DFT results

Compound; System; Method; Remark; Result
diamond(100)-2×1 with two H per surface dimer, one on each atom; etch step Cl2(g) → 2 Cl (near the surface, with no covalent bond to it), with none of the surface's bonds parted (the first reaction of Cl2 near the C-C dimer bond of (*C)2(*CH)CH), 1.01 nm^2 surface supercell; transition-state theory on RPBE//r2SCAN+rVV10; "r2SCAN+rVV10 missed its lab check on barriers; a spin crossing wasn't calculated; another bond may react more easily; its electronic state is in doubt"; "base-10 logarithm of the forward rate per unoccupied site in s⁻¹, from the gas at 1 Torr, 25 °C -22.7; base-10 logarithm of the forward rate per unoccupied site in s⁻¹, from the gas at 1 Torr, 250 °C -11.4; base-10 logarithm of the forward rate per unoccupied site in s⁻¹, from the gas at 1 Torr, 600 °C -5.3"
diamond cubic silicon; Siᵢ-Au_Si, spin-polarized, total moment 0 μB at charge state +1 and 1 μB at charge state 0; HISS; "it has rearranged away from the named sites; one charge is never the lowest (negative U); such values missed their lab check"; E_rel (q = +1, from the q = 0 geometry) 0.16 eV
amorphous Ga-Zn oxide (Ga:Zn = 1:1); "O atom (bonded to 2 Ga and 1 Zn; 4.00 Å from the defect) at interstitial H (charge -1; as H on metal; nearest metals Ga at 1.5 Å, Zn at 2.1 Å, Ga at 2.7 Å, Zn at 2.9 Å and Ga at 3.1 Å)"; r²SCAN; "not checked against measurements; a learned potential made the glass; usually not the lowest form at this charge; includes a lasting rearrangement of the glass; without the cell's charged background, about 0.2 eV higher per unit of positive charge; with the core hole its sign may differ"; "initial-state oxygen 1s core-electron binding energy minus its mean value in the film without defects 0.41 eV; initial-state oxygen 1s core-electron binding energy minus that of the same atom without the defect -0.03 eV"
reaction MoCp(CO)2(NO)* + O* → MoCp(CO)(NO)* + CO2* on Mo(110) precovered with 11.4 O per nm²; cell cross-section 1.75 nm^2; optB88-vdW//rev-vdW-DF2; "the same calculation in rev-vdW-DF2 missed its lab check on clean surfaces' barriers; the layer has a lower arrangement that the search missed; the layer rearranges into a higher form than its reference, and a lower one may exist; the clean surface's cell may differ in width; the clean surface's value is doubtful"; ETS(covered) − ETS(clean), both relative to the gas phase 3.59 eV
A-lanthanum oxide; Zr_La-N_O, charge +1, spin 1/2, on the O site with 6 La at a mean 2.73 Å, about C1 symmetry, nucleus: La with 6 O at 2.36 to 2.81 Å and 1 N at 2.64 Å, 2.64 Å from the atom with the most spin; PBEsol on HSE06 geometries; this charge is never the stable one; spin density integrated over the atom's Voronoi cell 0.040 electrons
a single Mo adatom at a B step (with a triangular microfacet) of Re(0001); -; r2SCAN+rVV10; this method missed its lab check on metal adatoms; adsorption energy of the adatom attached to the step from the lower terrace, free-atom reference (negative = bound) -5.581 eV
GaAlAs2 (P-4m2) with S on 6.25% of the As sites (1.4×10²¹ cm⁻³); ordered alloy, periodic array of neutral dopants, at the undoped r2SCAN lattice, no spin-orbit coupling; TASK on r2SCAN geometries; the same calculation in HSE06 missed its lab check; "optical effective mass m*_opt from rigidly filling the undoped host's conduction band with as many electrons 0.382 m_e; bare plasma energy for the same number of electrons in the rigid bands of the undoped host 2.22 eV"
monoclinic hafnium oxide; V_O-S_O, O sites: CN = 3 to Hf, d_avg = 2.08 Å, and CN = 3 to Hf, d_avg = 2.08 Å, M = 1 μB (q = +3), 0 μB (q = +2), metastable at q = +3; HISS; "it has rearranged away from the named sites; one charge is never the lowest (negative U); such values missed their lab check"; "Eem for electron capture at q = +3 (vertical, if radiative) 4.06 eV; vertical photoionisation energy for electron release from charge state +2 6.53 eV"
iridium (111) surface, bare before adsorption, with 7.9 × 10¹⁴ O atoms/cm² adsorbed; removal of one surface atom as IrO3(g), 0.76 nm^2 surface supercell; rev-vdW-DF2//r2SCAN+rVV10; "not checked against measurements; an upper bound"; removal energy at the easiest site found, with any ligands taken from the surface 5.59 eV
one Br atom on free-standing graphene with a four-atom hole (one C and its three neighbours); at the transition state for permeation; r2SCAN+rVV10; "bonds of the sheet break open; within the noise"; 3rd-highest guest vibrational wavenumber in the frozen-sheet harmonic approximation, imaginary as negative -34 cm^-1
reaction Ni(iPr-amd)* → Ni* + iPr-amd* on Al-terminated Ni2Al3(10-11); iPr-amd: N,N'-diisopropylacetamidinate; optB88-vdW//rev-vdW-DF2; the same calculation in rev-vdW-DF2 missed its lab check; reaction barrier measured from the adsorbed reactant 1.01 eV
α-cristobalite SiO₂(101) surface with 4.9 single silanol groups/nm²; "reaction Al-O-H* + Zr(NMe2)4 → Al-O-Zr(NMe2)3* + HNMe2 (next cycle's ligand exchange; following O-H* + AlMe3 → O-AlMe2* + CH4 and then O-AlMe2* + H2O → O-AlMe(OH)* + CH4 and then O-AlMe(OH)* + H2O → O-Al(OH)2* + CH4; the grafted Al is bonded to one O and one OH of the surface), slab area 1.63 nm² per cell"; RPBE//r2SCAN+rVV10; "not checked against measurements; includes a rearrangement of the surface; the starting surface has a lower form"; reactant Ead (negative for exothermic adsorption) -0.55 eV
first transition state in the aqueous cleavage of the B-O bond of B(OH)2-OSi(OH)3 (a cluster model of borosilicate glass) by F⁻; "1 further explicit water, etchant at 1 mol/L, associative path; at this point: B-F forms"; B3LYP-D4/C-PCM; -; "B–O distance to the leaving group 1.401 angstrom; absolute value of the imaginary frequency 237 cm^-1; bond-forming B–F distance 2.043 angstrom; angle θ between the incipient bond and the bond to the leaving group (LG) 97 degrees"
OH/H-terminated Ge(100)-(2×1), one of each per dimer, with all OH groups on the same side of the dimer row; reaction O-H* + SiH(NMe2)3 → O-SiH(NMe2)2* + HNMe2 (first ligand exchange), periodic surface cell, 1.28 nm²; rev-vdW-DF2//r2SCAN+rVV10; r2SCAN+rVV10 missed its lab check on barriers; "activation energy with respect to the adsorbed reactant 0.59 eV; ETS − E(separated reactants) -0.20 eV; reverse activation barrier measured from the adsorbed final state 0.81 eV; overall activation energy, largest rise from any state to a later one, with desorption included 0.59 eV"
formation of PtCl₄(CO)₂ from PtCl₂(CO)₂ and Cl₂ by gas-phase oxidative addition; -; transition-state theory with Eckart tunneling on ωB97M-V//ωB97X-D3(BJ); "this method missed its lab check on rates; spin-contaminated; may be far slower at low pressure"; "log₁₀ of the rate coefficient in cm³ molecule⁻¹ s⁻¹ at 100 °C in the high-pressure limit -43.1; log₁₀ of the rate coefficient in cm³ molecule⁻¹ s⁻¹ at 200 °C in the high-pressure limit -36.8; log₁₀ of the rate coefficient in cm³ molecule⁻¹ s⁻¹ at 300 °C in the high-pressure limit -32.7; log₁₀ of the rate coefficient in cm³ molecule⁻¹ s⁻¹ at 400 °C in the high-pressure limit -29.8"
zero-bias MIM junction of FE ZrO₂(001) (Pca2_1) with W(110) on both sides; 8 cation planes thick, bcc W strained to fit the film, abrupt single-domain model, polarization counted from cubic fluorite, with 1/2 O removed and 1/2 F added for each outermost cation at its top interface, polarized toward the top interface, at the interface that the polarization points toward; r2SCAN+rVV10; not checked against measurements; z(outermost O) − z(outermost cations) in the film (z pointing outward) 0.82 angstrom